{"compound": "near-interfacial nitrogen vacancy in the Al₂SiO₅/GaN(0001) system", "system": "0.8 Å into the GaN from interface 2, the N face, (000-1), of GaN against Al2SiO5, total charge +2, reaction: H in the N vacancy → the vacancy + H on a nearby anion", "method": "r²SCAN + transition-state theory with a kT/h prefactor", "remark": "one path at one site in one model; may include a change elsewhere in the stack; not checked against measurements", "log10 of the ZPE-corrected forward rate constant in s⁻¹ at 125 °C": -13.3, "log10 of the ZPE-corrected forward rate constant in s⁻¹ at 400 °C": -2.4, "log10 kr (s⁻¹, ZPE-corrected, T = 125 °C)": 10.6, "log10 kr (s⁻¹, ZPE-corrected, T = 400 °C)": 11.8}
{"compound": "Ge dangling bond back-bonded to three Ge atoms near the GeO₂/Ge(001) interface", "system": "1.5 Å into the Ge from interface 2, total charge -1, reaction: Ge-H + H in a bond of the channel → bare Ge + H2", "method": "r²SCAN + transition-state theory with a kT/h prefactor", "remark": "one path at one site in one model; the bonds that change differ from those named; may include a change elsewhere in the stack; an end point may not be fully relaxed; not checked against measurements", "log10 of the ZPE-corrected forward rate constant in s⁻¹ at 125 °C": -1.1, "log10 of the ZPE-corrected forward rate constant in s⁻¹ at 400 °C": 4.8}
{"compound": "SiO₂/Si(001) interface (model 2)", "system": "Si dangling bond (backed by three Si, a model of the Pb1 centre) near the interface, 1.1 Å into the Si from interface 2, total charge 0, reaction: Si• + H2O → Si-OH + H", "method": "HSE06 + transition-state theory with a kT/h prefactor", "remark": "one path at one site in one model; the released atom ends up bonded, not free; not checked against measurements", "log10 of the ZPE-corrected forward rate constant in s⁻¹ at 125 °C": 4.3, "log10 of the ZPE-corrected forward rate constant in s⁻¹ at 400 °C": 8.0, "log10 kr (s⁻¹, ZPE-corrected, T = 125 °C)": 4.7, "log10 kr (s⁻¹, ZPE-corrected, T = 400 °C)": 8.3}